First-principles data

- B4As2O9 (space group P3, trigonal): r2SCAN meta-GGA net magnetic moment μ 0.0 Bohr magnetons per atom
- RbK2SnBS5 (space group Cm, monoclinic): r²SCAN+rVV10 net magnetic moment μ 0.0 Bohr magnetons per atom
- La4PdGa12 (space group Im-3m, cubic): r2SCAN meta-GGA net magnetic moment μ 0.0 Bohr magnetons per atom
- Th3P4-type titanium(IV) nitride (space group I-43d, cubic): HSE06 hybrid DFT net magnetic moment μ 0.0 Bohr magnetons per atom
- MnGaAl2 (space group I4/mmm, tetragonal): r2SCAN meta-GGA net magnetic moment μ 0.0 Bohr magnetons per atom
- Ag12Hg6Ge5RuS24 (space group P1, triclinic): r²SCANh net magnetic moment μ 0.0 Bohr magnetons per atom
- Sc4Ge5Cl (space group Cmcm, orthorhombic): r²SCAN+rVV10 net magnetic moment μ 0.0 Bohr magnetons per atom
- CsRbSn2I4Br2 (space group Pmc21, orthorhombic): r²SCAN+rVV10 net magnetic moment μ 0.0 Bohr magnetons per atom
- Pd4P5S3 (space group P21, monoclinic): r2SCAN meta-GGA net magnetic moment μ 0.0 Bohr magnetons per atom
- Ta5Nb2Te (space group P4/nmm, tetragonal): r2SCAN meta-GGA net magnetic moment μ 0.0 Bohr magnetons per atom
- Rb2BaAu4 (space group R-3m, rhombohedral): r2SCAN meta-GGA net magnetic moment μ 0.0 Bohr magnetons per atom
- Y5N4F2 (space group P-3m1, trigonal): r²SCAN+rVV10 net magnetic moment μ 0.0 Bohr magnetons per atom
- LiMg31O32 (space group Pm-3m, cubic): r2SCAN meta-GGA net magnetic moment μ 0.0 Bohr magnetons per atom
- TlAgCd2S4 (space group P2221, orthorhombic): r²SCAN+rVV10 net magnetic moment μ 0.0 Bohr magnetons per atom
- Si31C33 (space group P-43m, cubic): HSE06 hybrid DFT net magnetic moment μ 0.0 Bohr magnetons per atom
- Sr3V2O8 (strontium orthovanadate) (space group R-3m, rhombohedral): r2SCAN meta-GGA net magnetic moment μ 0.0 Bohr magnetons per atom
- Hf (hafnium) (space group I-43d, cubic): r2SCAN meta-GGA net magnetic moment μ 0.0 Bohr magnetons per atom
- TiTaC2 (space group R-3m, rhombohedral): r2SCAN meta-GGA net magnetic moment μ 0.0 Bohr magnetons per atom
- Pb2TiO6 (space group Pbcn, orthorhombic): r²SCAN+rVV10 net magnetic moment μ 0.0 Bohr magnetons per atom
- TiSn2O6 (space group Pbcn, orthorhombic): HSE06 hybrid DFT net magnetic moment μ 0.0 Bohr magnetons per atom
- Cd14GeTe16 (space group I-42m, tetragonal): r²SCAN+rVV10 net magnetic moment μ 0.0 Bohr magnetons per atom
- Ag2BeGeS4 (space group Pc, monoclinic): HSE06 hybrid DFT net magnetic moment μ 0.0 Bohr magnetons per atom
- Rb3Ta3W13S32 (space group P-6m2): r²SCAN+rVV10 net magnetic moment μ 0.0 Bohr magnetons per atom
- Ti4Mn4Si7 (space group I4/mmm): r2SCAN meta-GGA net magnetic moment μ 0.0 Bohr magnetons per atom
- Ba(O2)2 (space group P42/mnm): r2SCAN meta-GGA net magnetic moment μ 0.0 Bohr magnetons per atom
- Co5AlTe2 (space group I4/mmm, tetragonal): r2SCAN meta-GGA (remark: the magnetic order is undecided) net magnetic moment μ 0.8 Bohr magnetons per atom
- CH3NH3TlGe2Cl5F (space group P1): r²SCAN+rVV10 net magnetic moment μ 0.0 Bohr magnetons per atom
- Li2VF6 (space group C2/m, monoclinic): r2SCAN meta-GGA (remark: the magnetic order is undecided) net magnetic moment μ 0.1 Bohr magnetons per atom
- Ca2Sn3O8 (space group C2/m, monoclinic): r2SCAN meta-GGA net magnetic moment μ 0.0 Bohr magnetons per atom
- MgSnP2 (space group Pna21): r2SCAN meta-GGA net magnetic moment μ 0.0 Bohr magnetons per atom
- ordered Hf0.25Ti0.75N (space group Cmmm, orthorhombic): r2SCAN meta-GGA net magnetic moment μ 0.0 Bohr magnetons per atom
- Ni3Ga2GeSi3 (space group Pmmn, orthorhombic): r2SCAN meta-GGA net magnetic moment μ 0.0 Bohr magnetons per atom